DFT (PBEsol) gives a thin (001)-oriented layer of VW2 (approximately 13 Å thick, {110} in cubic notation, with molybdenum replacing the outermost tungsten) a mean nearest-neighbor separation of 2.569 Å, a thickness between the outermost atoms of 10.53 Å and a dNN between a substituted site and the rest of the film of 2.529 Å.
DFT (PBEsol) predicts that the (111) surface of face-centered cubic palladium (film thickness 9.1 Å) has a DOS within ~0.2 eV of EF of 2.340 states/eV per atom.